Calculated properties

crystal; space group; system; functional; remark; result
tetragonal Cu2S; -; substitutional nitrogen on the sulfur site (N_S), in the growth environment that most promotes this defect; r²SCAN with HSE06 band edges; -; "E_f(q = 0, E_F = E_VBM) 3.90 eV; E_f(q = -1, E_F = E_VBM) 3.99 eV"
geikielite (MgTiO3); R-3; F on O's site, in the growth that favours it most; r²SCAN with HSE06 band edges; further charges may be stable; "E_f(q = +1, E_F = E_VBM) -3.70 eV; E_f(q = 0, E_F = E_VBM) 0.33 eV"
clinocervantite (SbO2); -; substitutional nitrogen on the oxygen site (N_O), Wyckoff site 8f, x = 0.09, y = 0.09, z = 0.97, optimal growth conditions for forming this defect; r²SCAN with HSE06 band edges; -; "E_f(q = +1, E_F = E_VBM) 3.13 eV; E_f(q = 0, E_F = E_VBM) 3.44 eV; E_f(q = -1, E_F = E_VBM) 4.65 eV"
wurtz-stannite Cu2CdSiSe4; -; substitutional chromium on the copper site (Cr_Cu); r²SCAN with HSE06 band edges; -; "N_unpaired (q = +1) 4; N_unpaired (q = 0) 5"
β-Ga2O3; C2/m; In on Ga's site next to Li on Ga's site; DFT-HSE06; the host may rearrange around In_Ga–Li_Ga(+1); "donor level (+/0) above E_v 0.90 eV; donor level (+/0) below E_c 3.28 eV"
Hg2SeS; I-42d; (101) surface, ending in half a plane of Hg over Se; r²SCAN+rVV10; -; out-of-plane displacement of outer mercury atoms (positive away from the slab centre) -1.10 Å
monoclinic GeSb4S7; No. 11; substitutional nitrogen on the sulfur site (N_S), at (0.26, 0.25, 0.46) on a 2e lattice site; r²SCAN+rVV10 with HSE06 band edges; -; emission FWHM at 300 K for electron capture in charge state 0 0.41 eV
tetragonal Y4Si2O7S3; No. 141; sulfur antisite on the silicon site (S_Si); r²SCAN with HSE06 band edges; further charges may be stable; "transition level (2+/0) above E_v 1.04 eV; transition level (2+/0) below E_c 2.49 eV"
brannerite-type CdV2O6; C2/m; F on O's site, site 4i at 0.33 0 0.87; r²SCAN with HSE06 band edges; further charges may be stable; "donor level (+/0) above E_v 2.36 eV; donor level (+/0) below E_c 1.33 eV"
WOF4; I4; O vacancy, in the growth that favours it most; r²SCAN+rVV10 with HSE06 band edges; further charges may be stable; energy of defect formation with the Fermi level at the gap centre -0.61 eV
erlichmanite (OsS2); -; (100) surface plane, S termination above Os, from the bulk band edges; DFT-HSE06; -; electron affinity (EA) 4.76 eV
orthorhombic Sb2Te2S(010); No. 62; Sb2Te2S termination above Sb2Te2S, from the bulk band edges; DFT-HSE06; -; valence band maximum below the vacuum level 4.69 eV
Ti2Te3; P21/m; -; r²SCAN+rVV10; -; ΔE_f -0.87 eV atom⁻¹
LuPd2Si2; I4/mmm; (001) surface, ending in half a plane of Lu over Si; DFT-r2SCAN; -; surface energy σ 1.90 J/m²
monoclinic Rb2Gd4Cu4S9(001); No. 12; RbCuS termination above S, from the bulk band edges; DFT-r2SCAN; -; valence band maximum below the vacuum level 4.04 eV
β-Si3N4; -; diffusion of interstitial calcium, charge state +2; DFT-r2SCAN; -; E_m along [0 0 1] 0.16 eV